{"formula": "Nb3MoRu2", "sg": "No. 123", "xc": "DFT (PBEsol)", "shear modulus (VRH average) [GPa]": 77.45, "E_VRH [GPa]": 210.3, "elastic stiffness constant C11 [GPa]": 337.9, "elastic stiffness constant C12 [GPa]": 219.4, "elastic stiffness constant C13 [GPa]": 180.3, "elastic stiffness constant C33 [GPa]": 381.3}
{"formula": "Ba2C3", "sg": "No. 58", "xc": "MACE-MPA-0+D3(BJ) (machine-learned potential)", "remark": "doubtful: it relaxed to a cell whose proportions differ from the given one's by over 8%", "shear modulus (VRH average) [GPa]": 16.39, "E_VRH [GPa]": 44.10, "Poisson's ratio (Hill)": 0.346, "longitudinal wave velocity of the polycrystalline aggregate [km s⁻¹]": 3.899, "vt (polycrystal) [km s⁻¹]": 1.894, "ΘD (elastic) [K]": 224.1}
{"formula": "LaBiO2I2", "sg": "P4mm", "xc": "PET-OMAD-S (machine-learned potential)", "shear modulus (VRH average) [GPa]": 13.99, "E_VRH [GPa]": 35.24, "elastic stiffness constant C11 [GPa]": 111.6, "elastic stiffness constant C12 [GPa]": 34.82, "elastic stiffness constant C13 [GPa]": 4.10, "elastic stiffness constant C33 [GPa]": 14.15}
{"formula": "CsTlBr2", "sg": "No. 166", "xc": "PET-OMAD-S (machine-learned potential)", "shear modulus (VRH average) [GPa]": 6.49, "E_VRH [GPa]": 17.27, "elastic stiffness constant C11 [GPa]": 25.90, "elastic stiffness constant C12 [GPa]": 11.64, "elastic stiffness constant C13 [GPa]": 14.60, "elastic stiffness constant C33 [GPa]": 20.08}